Relaxed structures from a DFT study of an O vacancy near the interface of SiO2 on the polar faces of 4H-SiC (model 3)

They can include metastable forms and reference structures, such as a clean host or a free molecule. Learned potentials proposed many of the starting structures, and made any amorphous part.

A periodic cell (C182H16O123Si238), relaxed in HSE06:
559
Lattice="10.6704 11.089 0 -11.524 11.089 0 -0.2774 0.1456 26.3739" pbc="T T T"
C 4.129 4.503 0.616
C 3.286 7.499 0.587
C 8.505 8.902 0.591
C 3.682 15.573 0.629
C 2.862 18.556 0.579
C 0.037 0.075 0.679
C -0.96 3.03 0.73
C -5.58 9.629 0.678
C 5.491 9.677 0.694
C -3.49 11.869 0.69
C 7.595 11.893 0.656
C -6.493 12.617 0.705
C 4.591 12.624 0.739
C -1.392 14.092 0.746
C -4.382 14.853 0.676
C 6.693 14.851 0.714
C -0.079 19.238 0.741
C 1.975 2.208 0.787
C 1.162 5.228 0.753
C -1.797 5.972 0.787
C -4.787 6.7 0.783
C 6.315 6.718 0.759
C 0.344 8.172 0.802
C -2.57 8.96 0.804
C -8.689 10.418 0.792
C 2.414 10.416 0.847
C -0.384 11.139 0.757
C 1.531 13.27 0.773
C 0.731 16.299 0.754
C -2.218 17.028 0.83
Si -1.329 1.281 1.251
Si -2.252 4.248 1.327
Si 2.873 5.751 1.268
Si -6.083 7.932 1.311
Si 5.017 7.957 1.296
Si 7.208 10.151 1.28
Si -6.907 10.88 1.264
Si 4.182 10.898 1.317
Si -1.749 12.345 1.286
Si -4.784 13.115 1.314
Si 6.3 13.115 1.337
Si 3.28 13.84 1.273
Si -7.797 13.851 1.261
Si -2.673 15.315 1.343
Si -5.669 16.075 1.304
Si 5.409 16.068 1.33
Si 2.438 16.822 1.276
Si -3.487 18.285 1.337
Si 1.608 19.743 1.334
Si -1.321 20.516 1.256
Si 0.732 3.512 1.359
Si -0.101 6.459 1.373
Si -3.068 7.198 1.357
Si 2.036 8.663 1.381
Si -0.862 9.441 1.412
Si -3.911 10.168 1.361
Si 0.299 14.581 1.354
Si -0.524 17.532 1.371
Si -9.902 11.631 1.602
Si 1.197 11.631 1.637
C 0.748 3.505 3.241
C -2.241 4.239 3.218
C 2.889 5.735 3.179
C -3.079 7.211 3.238
C -6.09 7.938 3.203
C 5.013 7.945 3.192
C 7.185 10.149 3.178
C -3.925 10.152 3.234
C -6.929 10.884 3.182
C 4.167 10.889 3.217
C -1.792 12.359 3.208
C 9.306 12.368 3.177
C -4.794 13.108 3.201
C 6.302 13.107 3.213
C 3.293 13.849 3.189
C -7.795 13.853 3.177
C 0.32 14.585 3.242
C -2.669 15.315 3.23
C -5.661 16.068 3.193
C 5.427 16.066 3.212
C 2.458 16.818 3.184
C -0.519 17.547 3.249
C -3.507 18.297 3.219
C 1.613 19.755 3.227
C -1.365 20.508 3.18
C -0.096 6.46 3.255
C 2.044 8.666 3.266
C -0.917 9.423 3.288
C -9.914 11.629 3.39
C 1.189 11.63 3.425
Si 2.463 4.005 3.83
Si -3.523 5.473 3.843
Si 4.589 6.218 3.827
Si -4.374 8.428 3.849
Si 6.731 8.431 3.827
Si -7.358 9.169 3.848
Si 8.884 10.646 3.827
Si -5.221 11.381 3.837
Si 5.888 11.373 3.827
Si -3.083 13.591 3.844
Si 8.017 13.597 3.831
Si -6.082 14.344 3.823
Si 5.008 14.341 3.832
Si 2.03 15.091 3.839
Si -3.945 16.56 3.834
Si 4.154 17.303 3.839
Si -1.799 18.789 3.847
Si 0.311 1.794 3.893
Si -0.532 4.739 3.865
Si 1.613 6.945 3.872
Si -1.37 7.695 3.882
Si 3.746 9.167 3.864
Si -2.215 10.648 3.875
Si -8.18 12.133 3.873
Si 2.918 12.136 3.901
Si -0.115 12.88 3.915
Si -0.959 15.824 3.863
Si 1.186 18.036 3.861
Si 0.324 20.967 3.893
Si 0.77 9.883 3.951
C 2.466 4.002 5.73
C -3.519 5.474 5.735
C 4.59 6.217 5.723
C -4.376 8.426 5.741
C 6.725 8.429 5.724
C -7.361 9.173 5.744
C 8.874 10.644 5.73
C -5.222 11.38 5.732
C 5.884 11.375 5.725
C -3.085 13.597 5.739
C 8.015 13.6 5.727
C -6.077 14.344 5.719
C 5.017 14.342 5.725
C 2.036 15.09 5.738
C -3.944 16.564 5.729
C 4.16 17.305 5.731
C -1.802 18.789 5.744
C 0.323 1.787 5.772
C -0.524 4.741 5.755
C 1.613 6.951 5.762
C -1.376 7.695 5.771
C 3.742 9.171 5.756
C 0.763 9.899 5.822
C -2.227 10.645 5.765
C -8.195 12.131 5.758
C 2.905 12.133 5.781
C -0.105 12.876 5.791
C -0.95 15.83 5.754
C 1.187 18.042 5.753
C 0.326 20.985 5.779
Si -4.798 13.108 6.346
Si 6.302 13.105 6.34
Si -5.655 16.073 6.344
Si 5.44 16.071 6.349
Si 0.76 3.513 6.377
Si -2.231 4.242 6.353
Si 2.892 5.722 6.371
Si -0.093 6.465 6.387
Si -3.088 7.199 6.366
Si -6.085 7.937 6.366
Si 5.02 7.936 6.363
Si 2.044 8.668 6.41
Si -0.952 9.413 6.413
Si -3.94 10.146 6.367
Si 7.165 10.145 6.353
Si -6.925 10.892 6.372
Si 4.179 10.891 6.377
Si -9.914 11.636 6.383
Si 1.186 11.641 6.408
Si -1.809 12.371 6.385
Si 9.29 12.368 6.365
Si -7.78 13.861 6.361
Si 3.316 13.862 6.372
Si 0.332 14.604 6.387
Si -2.659 15.331 6.353
Si 2.46 16.812 6.373
Si -0.521 17.558 6.375
Si -3.512 18.291 6.351
Si 1.61 19.76 6.392
Si -1.38 20.503 6.391
C -2.223 4.247 8.232
C -3.081 7.203 8.247
C 7.163 10.139 8.242
C 9.293 12.366 8.242
C -4.801 13.105 8.228
C 6.297 13.104 8.222
C -7.787 13.859 8.242
C 3.308 13.862 8.25
C -2.65 15.337 8.234
C -5.658 16.074 8.229
C 5.437 16.074 8.232
C -3.506 18.293 8.237
C 0.765 3.512 8.265
C 2.887 5.724 8.26
C -0.087 6.475 8.275
C -6.087 7.935 8.253
C 5.015 7.933 8.251
C 2.039 8.674 8.297
C -0.95 9.419 8.302
C -3.938 10.139 8.254
C -6.932 10.891 8.255
C 4.168 10.89 8.258
C -9.917 11.639 8.28
C 1.181 11.643 8.299
C -1.805 12.368 8.259
C 0.336 14.603 8.274
C 2.456 16.815 8.262
C -0.515 17.567 8.267
C 1.608 19.766 8.284
C -1.376 20.509 8.284
Si -3.939 3.751 8.825
Si 7.586 11.868 8.849
Si -4.365 14.841 8.829
Si 2.043 2.28 8.906
Si -0.948 3 8.862
Si 4.156 4.488 8.88
Si 1.184 5.238 8.906
Si -1.795 5.979 8.874
Si -4.788 6.713 8.861
Si 6.313 6.712 8.857
Si 3.312 7.438 8.916
Si 0.333 8.195 8.944
Si -2.652 8.915 8.918
Si -5.65 9.657 8.879
Si 5.451 9.656 8.874
Si -8.637 10.402 8.906
Si 2.462 10.402 8.912
Si -0.532 11.146 8.931
Si 10.566 11.145 8.916
Si -3.513 11.869 8.859
Si -6.518 12.623 8.864
Si 4.58 12.625 8.864
Si 1.616 13.373 8.918
Si -1.375 14.092 8.872
Si 3.726 15.579 8.883
Si 0.754 16.33 8.907
Si -2.222 17.069 8.871
Si 2.88 18.53 8.914
Si -0.096 19.287 8.934
Si -3.076 20.004 8.908
C -0.946 2.992 10.74
C -3.934 3.755 10.685
C -4.778 6.716 10.736
C -3.519 11.858 10.729
C 7.579 11.858 10.72
C -6.528 12.624 10.746
C 4.568 12.625 10.745
C -1.374 14.082 10.749
C -4.36 14.844 10.691
C -5.203 17.806 10.734
C -0.112 0.066 10.827
C 4.146 4.49 10.772
C 1.179 5.243 10.804
C -1.776 5.984 10.756
C 3.301 7.434 10.825
C -2.641 8.906 10.829
C -5.652 9.65 10.763
C 5.446 9.651 10.759
C -8.638 10.408 10.801
C 2.456 10.408 10.804
C -0.54 11.156 10.839
C -9.477 13.378 10.815
C 1.619 13.381 10.824
C 3.718 15.58 10.774
C 0.749 16.335 10.805
C -2.203 17.075 10.756
C 2.872 18.525 10.823
C -3.065 19.995 10.822
C 0.337 8.211 10.862
C -0.089 19.303 10.856
Si -2.215 4.247 11.294
Si -5.222 4.986 11.291
Si -4.801 13.111 11.273
Si 6.297 13.111 11.265
Si -2.641 15.339 11.302
Si -5.649 16.077 11.294
Si 0.74 3.518 11.399
Si -3.073 7.158 11.426
Si -6.072 7.919 11.381
Si 5.026 7.92 11.38
Si -3.942 10.14 11.383
Si 7.157 10.14 11.375
Si -6.922 10.893 11.385
Si 4.173 10.894 11.38
Si -9.915 11.65 11.426
Si 1.18 11.652 11.433
Si -1.857 12.384 11.423
Si 9.242 12.383 11.413
Si 0.312 14.61 11.406
Si -3.499 18.25 11.426
Si 2.874 5.705 11.468
Si -0.085 6.479 11.457
Si -9.045 8.7 11.484
Si 2.051 8.7 11.485
Si -0.948 9.44 11.511
Si -7.761 13.869 11.457
Si 3.335 13.87 11.462
Si 2.445 16.795 11.467
Si -0.512 17.572 11.457
Si -1.374 20.531 11.505
C -2.187 4.26 13.114
C -5.24 4.992 13.103
C -4.807 13.092 13.082
C 6.291 13.09 13.072
C -2.614 15.353 13.124
C -5.668 16.085 13.108
C 0.71 3.527 13.279
C -3.068 7.109 13.348
C -6.065 7.884 13.254
C 5.029 7.887 13.253
C -3.955 10.116 13.258
C 7.142 10.116 13.25
C -6.9 10.889 13.27
C 4.19 10.891 13.261
C -9.915 11.686 13.308
C 1.179 11.689 13.315
C -1.914 12.399 13.348
C 9.185 12.399 13.338
C 0.281 14.62 13.286
C 2.866 5.685 13.428
C -0.061 6.493 13.378
C -9.011 8.731 13.42
C 2.082 8.732 13.418
C -7.726 13.878 13.435
C 3.371 13.877 13.442
C 2.439 16.773 13.425
C -0.486 17.588 13.377
C -3.496 18.203 13.351
C -0.944 9.468 13.471
C -1.369 20.562 13.469
Si 0.241 1.804 13.825
Si -2.814 2.662 13.836
Si -4.352 8.355 13.829
Si 6.741 8.359 13.83
Si -5.194 11.432 13.774
Si 5.897 11.43 13.755
Si -0.189 12.898 13.833
Si -3.242 13.754 13.846
Si -0.586 4.765 13.881
Si -3.56 5.268 13.858
Si 4.634 6.146 13.857
Si 3.857 9.17 13.947
Si -8.16 12.12 13.904
Si 2.934 12.119 13.912
Si -5.874 14.399 13.871
Si 5.225 14.395 13.868
Si -1.011 15.864 13.889
Si -3.988 16.362 13.864
Si 4.209 17.23 13.85
Si 2.391 3.921 14.024
Si 1.65 7.008 14.027
Si -1.383 7.689 14.003
Si -7.234 9.165 13.956
Si -2.319 10.671 13.996
Si 8.775 10.676 13.989
Si 1.963 15.012 14.03
Si 1.227 18.096 14.03
Si -1.809 18.784 14.003
Si -10.287 10.003 14.055
Si 0.805 10.004 14.058
C -3.932 3.734 15.079
C -4.364 14.829 15.087
O 0.095 1.876 15.436
O -5.055 11.666 15.389
O 6.013 11.659 15.369
O -0.343 12.981 15.443
O -0.906 4.823 15.513
O 4.858 5.94 15.469
H -1.406 7.657 15.485
O -4.375 8.248 15.452
O 6.705 8.259 15.454
O -8.097 11.938 15.526
O 2.99 11.928 15.534
O -1.32 15.948 15.522
O 4.43 17.012 15.459
H -1.831 18.757 15.485
O -6.851 9.136 15.585
O 4.23 9.155 15.575
O -2.635 10.694 15.632
O 8.448 10.714 15.624
O 2.055 3.641 15.654
O 1.765 7.223 15.663
O -10.076 10.254 15.7
O 1 10.259 15.702
O 1.623 14.738 15.661
O 1.354 18.298 15.667
H -3.929 3.726 16.163
H -4.364 14.824 16.172
Si 7.094 11.123 16.441
Si 1.023 2.653 16.498
Si -5.528 8.731 16.477
Si 5.548 8.755 16.471
Si -3.979 11.111 16.461
Si 0.583 13.759 16.506
Si -9.12 11.266 16.579
Si 1.956 11.267 16.587
Si -0.587 4.873 17.097
Si 4.696 6.065 17.064
Si -1.007 16.001 17.11
Si 4.296 17.114 17.056
Si 1.846 6.771 17.214
Si 1.448 17.865 17.225
O -4.79 9.943 17.262
O 6.295 9.959 17.256
O -9.814 12.544 17.315
O 1.271 12.556 17.318
O 0.026 3.432 17.5
O 0.568 5.889 17.465
O 3.159 5.889 17.464
O -5.851 7.506 17.481
O 5.194 7.552 17.486
O -3.601 12.27 17.508
O 7.421 12.304 17.474
O -0.419 14.544 17.503
O 0.172 16.984 17.497
O 2.761 16.981 17.483
O 2.677 10.534 17.819
O -8.374 10.554 17.808
O 5.072 15.901 17.773
O -6.038 15.992 17.833
O -1.759 5.427 18.071
O -2.179 16.604 18.059
O 1.806 7.841 18.425
O 1.412 18.958 18.418
Si 7.13 12.714 18.989
Si -3.927 12.788 18.984
O -4.527 14.284 18.982
O 6.609 14.246 19.076
Si -5.806 15.235 19.238
Si 5.282 15.171 19.201
Si 2.541 10.529 19.432
Si -8.52 10.573 19.419
O -1 18.768 19.428
Si -1.502 6.2 19.498
O -0.571 7.544 19.492
Si -1.903 17.406 19.472
O 4.014 14.26 19.636
Si 0.907 8.184 19.741
O -4.989 11.802 19.719
O 6.008 11.776 19.7
O -7.07 14.329 19.69
Si 0.499 19.333 19.716
O 1.128 9.801 19.845
O -9.936 9.857 19.827
O 8.521 12.498 19.797
O -2.554 12.81 19.843
O 3.803 9.634 19.934
O -7.271 9.671 19.932
O -2.958 6.691 19.968
O -8.476 12.074 20.044
O -3.349 17.842 20.02
O 2.583 12.03 20.06
O -5.16 5.246 20.294
O -5.493 16.339 20.376
O -1.152 16.337 20.439
O -0.844 5.084 20.487
O -5.229 7.913 20.465
O 5.876 7.91 20.517
Si -4.365 6.578 20.738
Si -7.71 13.305 20.781
Si 3.351 13.281 20.758
Si -4.738 17.699 20.823
Si -6.319 8.969 21.031
Si 4.766 8.963 21.047
O 1.381 7.614 21.191
O 0.952 18.746 21.169
Si -5.263 11.726 21.325
Si 5.778 11.728 21.316
Si 8.624 12.502 21.407
Si -2.517 12.899 21.452
O -6.539 12.644 21.686
O 4.516 12.652 21.693
O 2.398 14.155 21.724
O -1.293 2.762 21.822
O -5.515 10.186 21.758
O 5.545 10.195 21.773
O -8.672 14.148 21.769
Si -0.791 4.289 21.894
O -2.193 14.402 21.921
Si -1.233 15.704 21.92
O -7.265 8.129 22.026
O 9.392 11.211 22.032
O -3.959 12.391 22.019
O 7.099 12.398 21.975
O 2.832 5.708 22.115
O 3.826 8.141 22.055
O -1.425 11.879 22.059
O 2.352 16.788 22.085
O -4.047 6.405 22.314
Si 2.494 7.28 22.315
Si 2.061 18.37 22.288
O -4.405 17.577 22.409
O 0.677 4.282 22.54
O 0.207 15.308 22.508
Si 1.817 15.36 22.628
Si 2.285 4.285 22.655
O -1.79 5.044 22.893
O -1.893 16.828 22.874
O -2.319 9.701 23.271
Si -2.974 5.964 23.421
Si -1.586 11.13 23.472
Si -3.325 17.157 23.531
Si 9.534 10.918 23.613
O 2.055 7.615 23.876
O 1.643 18.665 23.862
O -11.189 11.426 24.04
O -2.296 7.277 24.065
O -0.109 11.08 24.122
O -2.215 20.5 24.125
O 2.717 4.208 24.227
O 2.24 15.268 24.204
Si -2.94 8.707 24.388
O 8.43 11.722 24.447
O -3.742 15.882 24.404
O -2.48 11.954 24.525
O -3.686 5.22 24.642
O -4.542 8.555 24.561
O -6.244 15.232 24.621
O -3.134 18.289 24.65
O -7.048 9.024 24.68
O 6.652 9.04 24.652
O 4.045 9.1 24.668
O -5.072 11.025 24.672
O 5.716 11.37 24.745
O -4.478 13.458 24.699
O 6.962 13.687 24.667
O 4.763 14.995 24.685
O 4.106 6.413 24.776
O 3.686 17.409 24.765
Si -7.87 7.666 25.047
Si 3.925 4.833 25.125
Si 3.214 7.749 25.056
Si 3.461 15.835 25.128
Si -3.35 19.82 25.091
Si -5.639 9.602 25.205
Si 5.362 9.842 25.225
Si -3.934 12.059 25.219
Si 7.083 12.172 25.183
Si -4.77 14.94 25.191
Si 6.276 15.007 25.25
Si -10.651 11.617 25.536
Si 0.411 11.494 25.582
O 1.418 2.071 25.75
O 0.954 13.06 25.745
O -2.453 9.318 25.797
O -9.346 10.624 25.751
O 1.758 10.559 25.809
H -1.198 3.218 26.008
H 0.827 5.359 26.03
H 6.051 6.862 26.038
H -6.765 12.763 25.981
H 4.306 12.752 26.018
H -1.638 14.265 26.022
H 0.402 16.432 26.03
H -0.321 19.341 26.018
H -2.044 6.138 26.071
H -5.038 6.831 26.064
H 0.068 8.33 26.08
H -2.461 17.16 26.118
